First-principles data

Task: estimate the rev-vdW-DF2//r2SCAN+rVV10 result for the reaction [C2H3O2]* + Hf(NMe2)4 → NMe2* + [C2H3O2]Hf(NMe2)3* (Hf(NMe2)4 = tetrakis(dimethylamido)hafnium) at a full inhibitor layer of acetic acid (bound by AcOH + OH* → C2H3O2* + H2O; 4.1 per nm²) on amorphous MoO3 with 4.1 OH/nm² (model of the native oxide on Mo) (1.46 nm² surface unit cell) (remark: not checked against measurements; a structure isn't fully relaxed; one patch of a glass that a learned potential made; the reference layer relaxed to a lower form).
Answer: ΔE_r for forming the adsorbed products from the non-interacting reactants -0.88 eV

Task: estimate the optB88-vdW//rev-vdW-DF2 result for AlHCl2(a) → AlCl2(a) + H(a) on the Mo(110) facet (remark: this method puts whole depositions too far uphill).
Answer: surface reaction energy ΔE, each adsorbate in its own cell -0.21 eV

Task: estimate the r2SCAN+rVV10//rev-vdW-DF2 result for the reaction Al(CH3)ClI* → Al(CH3)I* + Cl* on Al-terminated θ-CuAl2(001) (remark: this method puts whole depositions too far uphill).
Answer: surface reaction energy ΔE, each adsorbate in its own cell 0.13 eV

Task: estimate the rev-vdW-DF2 result for the reaction NH2* + O* → NH* + OH* on the Ru(0001) surface (remark: not checked against measurements).
Answer: surface reaction energy ΔE, each adsorbate in its own cell 0.05 eV

Q: What does optB88-vdW//rev-vdW-DF2 give for the dissociation step *Co(CH2CHCH)(CO)3 → *Co(CO)3 + *CH2CHCH on the (110) facet of CoAl terminated by both Al and Co (remark: this method puts whole depositions too far uphill; the program warned about an electronic state)?
A: The surface reaction energy ΔE, each adsorbate in its own cell is -0.04 eV.

Q: What does rev-vdW-DF2//r2SCAN+rVV10 give for the ligand transfer F* + Hhfac → hfac* + HF, which hands hfac to a top Hf atom (originally bonded to 6 F) on amorphous HfF4 (1.39 nm² cell) (remark: not checked against measurements; one site of one small amorphous model; the product has a lower form)?
A: The reaction energy at infinite separation of both reactants and products is 0.72 eV and the energy of the desorbed gaseous product relative to its adsorbed state is 0.39 eV.

Task: estimate the rev-vdW-DF2 result for Cl–Si bond cleavage in adsorbed SiCl on Ni(111), leaving Cl* and Si* (remark: not checked against measurements).
Answer: surface reaction energy ΔE, each adsorbate in its own cell 0.02 eV

Task: estimate the RPBE//rev-vdW-DF2 result for the SiCl3_ads → SiCl2_ads + Cl_ads step on the Ru/Si-terminated surface of CsCl-type RuSi(110) (remark: not checked against measurements).
Answer: surface reaction energy ΔE, each adsorbate in its own cell 0.43 eV

Q: What does HSE06-D3(BJ)//r2SCAN+rVV10 give for the etch step (*Si)3SiBr + Br(g) → (*Si)2SiBr2 + *Si• (Br• breaking the Si-Si back bond) on Si(111) capped by a monolayer of Br, one on each topmost Si (surface unit cell of 1.15 nm²) (remark: not checked against measurements; a ligand bridges two atoms, which the equation doesn't show; its electronic state is in doubt; other bonds change too; the product isn't quite the equation's; without the halogen atom's spin-orbit coupling)?
A: The energy of the product relative to the separated reactants is 1.99 eV.

Task: estimate the rev-vdW-DF2 result for dissociation of adsorbed SiBrCH3 into SiCH3* and Br* on Si-terminated C54 TiSi2(111) (remark: not checked against measurements).
Answer: surface reaction energy ΔE, each adsorbate in its own cell 0.00 eV

Q: What does rev-vdW-DF2 give for *CH2CH → *CH2C + *H on Al3Ti(110) (Al-terminated) (remark: not checked against measurements)?
A: The surface reaction energy ΔE, each adsorbate in its own cell is 0.01 eV.

Q: What does r2SCAN+rVV10 give for the etch step ClF3(g) → Cl (on 3 Co) + 3 F (each on 3 Co) (ClF3 breaking its Cl-F bond) on (0001)-oriented cobalt with a clean surface (surface unit cell of 0.84 nm²) (remark: not checked against measurements)?
A: The energy of the product relative to the separated reactants is -10.84 eV.

Q: What does PBE0-D3(BJ) on r2SCAN+rVV10 geometries give for the reaction Si-O + CH3OH → Si-OCH3 + H-O of one molecule with one Si-O bond in OSG (SiCOH) with two methyl groups per three Si atoms (modeled as Si27C18O45H54) (at a typical Si–O–Si linkage of 139°, breaking bond 1.62 Å, target Si bonded to 4 O, leaving O to 2 Si) (remark: the same calculation in r2SCAN+rVV10 missed its lab check on reaction energies; the glass is a bond-switching model)?
A: The reaction energy ΔE referenced to the isolated molecule and the bare glass, negative if favorable is 0.08 eV.

Q: What does optB88-vdW//rev-vdW-DF2 give for the surface reaction Ti(C2H5)Br3(ads) + H(ads) → TiBr3(ads) + C2H6(ads) on γ-TiAl(110), Al-terminated (remark: this method puts whole depositions too far uphill)?
A: The surface reaction energy ΔE, each adsorbate in its own cell is 0.10 eV.

Q: What does r2SCAN+rVV10 give for the reaction Nb-O + H2O → Nb-OH + H-O of one molecule with one Nb-O bond in amorphous Nb2O5 (lowest found in a search over such bonds) (remark: this method missed its lab check on reaction energies; a learned potential made the glass; the search is unsure in glasses with a metal; the attacked bond doesn't fully break)?
A: The reaction energy ΔE referenced to the isolated molecule and the bare glass, negative if favorable is -1.40 eV.

Q: What does rev-vdW-DF2 give for dissociation of adsorbed SiH4 into adsorbed SiH3 and an adsorbed H atom on Ni-terminated δ-Ni2Si(100) (axes b < a < c) (remark: not checked against measurements)?
A: The surface reaction energy ΔE, each adsorbate in its own cell is -0.44 eV.

Q: What does optB88-vdW//r2SCAN+rVV10 give for the reaction Ru(EtCp)2 → C14H17Ru* + H* (by C-H scission; Ru(EtCp)2 = bis(ethylcyclopentadienyl)ruthenium) at a full inhibitor layer of benzenethiol (bound by PhSH → C6H5S* + ½ H2; 5.4 per nm²), less one molecule per cell, on clean (111) facet of Cu (1.48 nm² surface unit cell) (remark: not checked against measurements; the inhibitors move aside, over an unknown barrier)?
A: The ΔE_r for forming the adsorbed products from the non-interacting reactants is 1.98 eV.

Q: What does rev-vdW-DF2 give for the reaction SiH2OCH(CH2N(CH3)2)(CH3)* → SiHOCH(CH2N(CH3)2)(CH3)* + H* on Ni/Si-terminated NiSi(010) (axes b < a < c) (remark: not checked against measurements)?
A: The surface reaction energy ΔE, each adsorbate in its own cell is -0.39 eV.

Task: estimate the optB88-vdW//rev-vdW-DF2 result for *SiCl2F → *SiCl2 + *F on Mo3Si(110) (Si-terminated) (remark: not checked against measurements).
Answer: surface reaction energy ΔE, each adsorbate in its own cell 0.35 eV

Q: What does PBE0-D3(BJ) on r2SCAN+rVV10 geometries give for the reaction Si-O + H2O → Si-OH + H-O of one molecule with one Si-O bond in vitreous SiO2 (mean of representative bonds, n = 3) (remark: the same calculation in r2SCAN+rVV10 missed its lab check on reaction energies; a learned potential made the glass)?
A: The reaction energy ΔE referenced to the isolated molecule and the bare glass, negative if favorable is 0.59 eV.

Q: What does optB88-vdW//r2SCAN+rVV10 give for the reaction [C4H9S]* + MoCl5 → Cl* + [C4H9S]MoCl4 at a full inhibitor layer of butanethiol (bound by BuSH + OH* → C4H9S* + H2O; 5.7 per nm²) on wurtzite CoO(0001) with 5.7 bridging OH per nm² (a model of native cobalt oxide) (1.40 nm² surface unit cell) (remark: not checked against measurements; in the adsorbed product the ligand only bridges to the surface; its electronic state is in doubt; other bonds change too; this method nearly closes the oxide's gap)?
A: The ΔE_r for forming the adsorbed products from the non-interacting reactants is 1.02 eV.

Q: What does RPBE//r2SCAN+rVV10 give for the reaction H2 → H* + H* on bare WC(0001), ending in W (0.88 nm² cell) (remark: not checked against measurements)?
A: The reaction energy with the products still adsorbed and the surface annealed, referenced to the separated reactants is -1.72 eV.

Task: estimate the r2SCAN+rVV10//rev-vdW-DF2 result for the reaction Mo(NH2)(CO)* → Mo(NH)(CO)* + H* on Mo/N-terminated β-Mo2N(001) (remark: this method puts whole depositions too far uphill).
Answer: surface reaction energy ΔE, each adsorbate in its own cell 0.01 eV

Q: What does rev-vdW-DF2//r2SCAN+rVV10 give for the reaction CF3COOH → C2O2F3* + H* on amorphous Al2O3 with 7.2 OH per nm² (1.11 nm² cell) (remark: not checked against measurements; one patch of a glass that a learned potential made; the slab has a lower form)?
A: The reaction energy with the products still adsorbed and the surface annealed, referenced to the separated reactants is -1.61 eV.

Q: What does rev-vdW-DF2 give for the elementary step Al(C2H5)3Cl* + NiCl* → Al(C2H5)2Cl* + Ni(C2H5)Cl* on Al/Ni-terminated NiAl(110) (remark: this method puts whole depositions too far uphill)?
A: The surface reaction energy ΔE, each adsorbate in its own cell is -0.93 eV.

Q: What does r2SCAN+rVV10//rev-vdW-DF2 give for *Si3H8 → *SiH3SiH2SiH2 + *H on NiSi2(111) (Si-terminated) (remark: not checked against measurements)?
A: The surface reaction energy ΔE, each adsorbate in its own cell is -0.94 eV.

Task: estimate the rev-vdW-DF2//r2SCAN+rVV10 result for the reaction SiMe3(NMe2) → SiMe3* + NMe2* (SiMe3(NMe2) = (dimethylamino)trimethylsilane) on amorphous InGaZnO4 with 6.9 OH per nm² (1.16 nm² cell) (remark: not checked against measurements; one patch of a glass that a learned potential made; the slab has a lower form).
Answer: ΔE_r for forming the adsorbed products from the non-interacting reactants -1.35 eV

Q: What does ωB97M-V//r2SCAN+rVV10 give for the reaction [C2H5O]* + Hf(NMe2)4 → NMe2* + [C2H5O]Hf(NMe2)3 (Hf(NMe2)4 = tetrakis(dimethylamido)hafnium) at a full inhibitor layer of ethanol (bound by EtOH + OH* → C2H5O* + H2O; 5.9 per nm²) on amorphous HfO2 with 6.7 OH per nm² (1.19 nm² cell) (remark: not checked against measurements; one patch of a glass that a learned potential made)?
A: The ΔE_r for forming the adsorbed products from the non-interacting reactants is -0.43 eV and the reaction energy including product desorption, relative to the separated reactants is 0.37 eV.

Task: estimate the optB88-vdW//rev-vdW-DF2 result for CH4(a) → CH3(a) + H(a) on the Pt(111) facet (remark: not checked against measurements).
Answer: surface reaction energy ΔE, each adsorbate in its own cell -0.03 eV

Q: What does r2SCAN+rVV10 give for the reaction Mo(MeCp)(CO)2(NO) → O* + C8H7MoNO2* (Mo(MeCp)(CO)2(NO) = dicarbonyl(methylcyclopentadienyl)(nitrosyl)molybdenum) at a full inhibitor layer of butanethiol (bound by BuSH → C4H9* + S* + ½ H2; 2.7 per nm²), less one molecule per cell, on clean (110) facet of W (1.48 nm² surface unit cell) (remark: not checked against measurements; other bonds change too)?
A: The ΔE_r for forming the adsorbed products from the non-interacting reactants is -9.15 eV.

Q: What does r2SCAN+rVV10//rev-vdW-DF2 give for CHOH(a) → HCO(a) + H(a) on the Rh(111) facet (remark: not checked against measurements; the slab's lower magnetic state isn't used)?
A: The surface reaction energy ΔE, each adsorbate in its own cell is -0.63 eV.

Q: What does r2SCAN+rVV10 give for the reaction Ge-H* + SiH2Cl2 → Ge-SiH2Cl* + HCl on hydrogen-passivated Si0.5Ge0.5(100)-(2×1) surface with a single H on every dimer atom (1.22 nm² surface unit cell) (remark: not checked against measurements; one random arrangement of the alloy)?
A: The ΔE_r for forming the adsorbed products from the non-interacting reactants is 0.33 eV, the reaction energy including product desorption, relative to the separated reactants is 0.53 eV and the energy cost of desorbing the volatile by-product is 0.20 eV.